Q: What does GGA-PBEsol give for Y2Au2SiGe (Cm)?
A: The K0 is 105 GPa.